We ran transition-state theory on r2SCAN+rVV10 on the etch step (*N)2(*NH)SiCl + HCl(g) + H2O(g) → (*N)2SiCl2···*NH2 + H2O(g) (HCl adding across the Si-N back bond (to *NH), with H2O as the proton's relay) on β-Si3N4(0001) with 6.0 × 10¹⁴ Cl/cm² and 6.0 × 10¹⁴ NH/cm² (supercell cross-section 1.50 nm²) (remark: this method missed its lab check on barriers; a higher saddle may lie on the way; a lower path may exist; the products lie above the transition state) and found that its log10 of the elementary-step rate constant in s⁻¹ from the adsorbed state at T = 25 °C is -26.8, its log10 of the elementary-step rate constant in s⁻¹ from the adsorbed state at T = 250 °C is -11.7 and its log10 of the elementary-step rate constant in s⁻¹ from the adsorbed state at T = 600 °C is -3.8.